With r2SCAN+rVV10 with HSE06 band edges, we obtain for the InGaN2(010) (Pmc21) [wurtzite (10-10)]/AlGaN2(100) (Pmc21) [wurtzite (11-20)] heterointerface a ΔE_v (InGaN2 relative to AlGaN2) of 0.433 eV and a ΔE_c (InGaN2 relative to AlGaN2) of -2.36 eV.

With r2SCAN+rVV10 with HSE06 band edges, we obtain for I41/amd ScPO4(100) on P63/mmc WSe2(0001) a ΔE_v (ScPO4 relative to WSe2) of -3.88 eV and a ΔE_c (ScPO4 relative to WSe2) of 1.42 eV.

Calculations on the TiO2(112) (I41/amd)/TlBr(110) (Pm-3m) heterointerface, fit 2 with r2SCAN+rVV10 with HSE06 band edges yield a ΔE_v (TiO2 relative to TlBr) of -2.13 eV and a ΔE_c (TiO2 relative to TlBr) of -0.385 eV.

Calculations on the GaAs(110) (F-43m)/LiZnP(110) (F-43m) heterointerface with r2SCAN+rVV10 with HSE06 band edges yield a ΔE_v (GaAs relative to LiZnP) of 0.128 eV and a ΔE_c (GaAs relative to LiZnP) of -0.418 eV.

Calculations on the CaS(100) (Fm-3m)/Ba2TiO4(001) (P21/c) heterointerface with r2SCAN+rVV10 with HSE06 band edges yield a ΔE_v (CaS relative to Ba2TiO4) of 1.38 eV and a ΔE_c (CaS relative to Ba2TiO4) of -0.985 eV.

With r2SCAN+rVV10 with HSE06 band edges, we obtain for the NaI(110) (Fm-3m)/CsS(011) (Immm) heterointerface a ΔE_v (NaI relative to CsS) of -1.79 eV and a ΔE_c (NaI relative to CsS) of -0.0227 eV.

Calculations on the SiO2(10-10) (P3221)/Nb2O5(100) (C2/c) heterointerface with r2SCAN+rVV10 with HSE06 band edges yield a ΔE_v (SiO2 relative to Nb2O5) of -1.07 eV and a ΔE_c (SiO2 relative to Nb2O5) of 2.68 eV.

Calculations on Fm-3m CeO2(110) on Cc Cu2GeSe3(010) with r2SCAN+rVV10 with HSE06 band edges yield a ΔE_v (CeO2 relative to Cu2GeSe3) of -2.34 eV and a ΔE_c (CeO2 relative to Cu2GeSe3) of 0.658 eV.

As measured, the interface of GaN with HfO2 has a valence band offset of 0.3 eV (in size) and a conduction band offset of 1.7 eV (HfO2's edge is the higher, ALD HfO2, XPS). Calculations on the HfO2(101) (P42/nmc)/GaN(10-10) (P63mc) heterointerface, fit 2 with r2SCAN+rVV10 with HSE06 band edges yield a ΔE_v (HfO2 relative to GaN) of -2.30 eV and a ΔE_c (HfO2 relative to GaN) of 0.801 eV.

With r2SCAN+rVV10 with HSE06 band edges, we obtain for the BaSnO3(100) (Pm-3m)/MgSb2O6(001) (P42/mnm) heterointerface, fit 2 a ΔE_v (BaSnO3 relative to MgSb2O6) of 0.318 eV and a ΔE_c (BaSnO3 relative to MgSb2O6) of -0.370 eV.

Calculations on the GaP(110) (F-43m)/AlN(11-20) (P63mc) heterointerface with r2SCAN+rVV10 with HSE06 band edges yield a ΔE_v (GaP relative to AlN) of 2.16 eV and a ΔE_c (GaP relative to AlN) of -1.27 eV.

Calculations on the BaF2(111) (Fm-3m)/LaSeF(0001) (P63/mmc) heterointerface with r2SCAN+rVV10 with HSE06 band edges yield a ΔE_v (BaF2 relative to LaSeF) of -5.30 eV and a ΔE_c (BaF2 relative to LaSeF) of 1.09 eV.

Calculations on the CdTe(100) (F-43m)/TeO2(101) (P41212) heterointerface with r2SCAN+rVV10 with HSE06 band edges yield a ΔE_v (CdTe relative to TeO2) of 2.11 eV and a ΔE_c (CdTe relative to TeO2) of -0.727 eV.

With r2SCAN+rVV10 with HSE06 band edges, we obtain for the PtS2(0001) (P-3m1)/SrAl4O7(100) (C2/c) heterointerface a ΔE_v (PtS2 relative to SrAl4O7) of 0.646 eV and a ΔE_c (PtS2 relative to SrAl4O7) of -3.75 eV.

Experiment gives the interface of Ge with Al2O3 a conduction band offset of 2.1 eV (Al2O3's edge is the higher, film, ALD oxide, threshold extrapolated to zero field, Ge gap subtracted, internal photoemission). Calculations on Fd-3m Ge(111) on R-3c Al2O3(0001) with r2SCAN+rVV10 with HSE06 band edges yield a ΔE_v (Ge relative to Al2O3) of 3.88 eV and a ΔE_c (Ge relative to Al2O3) of -3.64 eV.

With r2SCAN+rVV10 with HSE06 band edges, we obtain for Fm-3m KCl(100) on P63mc GaN(10-10) a ΔE_v (KCl relative to GaN) of -2.31 eV and a ΔE_c (KCl relative to GaN) of 1.08 eV.